When Ti on Zr's site next to interstitial F in monoclinic ZrO2 (P21/c) (charge -2, spin 1/2, about C1 symmetry, nucleus: Ti with 7 O at 1.97 to 2.44 Å, part of the defect and with the most spin) is calculated with HSE06 (remark: transition-metal guests' couplings missed their lab check; much of the isotropic part may be the PAW potential's error; the orbital term is left out, and may be large), the isotropic part of the ⁴⁷Ti hyperfine tensor is 41.9 MHz.
When N on O's site next to Ti on In's site in bixbyite In2O3 (Ia-3) (charge +1, spin 1/2, on the In site with 6 O at a mean 2.19 Å, about C1 symmetry, nucleus: Ti with 5 O at 1.90 to 2.19 Å and 1 N at 2.02 Å, part of the defect, 2.02 Å from the atom with the most spin) is calculated with r2SCAN on HSE06 geometries (remark: transition-metal guests' couplings missed their lab check; this charge is never the stable one; in a test radical the isotropic part was over 25% off the all-electron value), the isotropic part of the ⁴⁷Ti hyperfine tensor is 7.50 MHz and the axial component of the ⁴⁷Ti hyperfine tensor, (A∥ − a_iso)/2 is 0.14 MHz.
When Ru substituting for Ti (Ru_Ti) in tetragonal O3SrTi (I4/mcm, tetragonal) (charge +2, spin 1, about C1 symmetry, nucleus: Ti with 6 O at 1.88 to 2.01 Å, 3.93 Å from the atom with the most spin) is calculated with PBEsol on HSE06 geometries (remark: hardly checked against measurements for such a metal; some of the distortion may be the host's own), the isotropic part of the ⁴⁷Ti hyperfine tensor is 0.72 MHz and the axial component of the ⁴⁷Ti hyperfine tensor, (A∥ − a_iso)/2 is -0.05 MHz.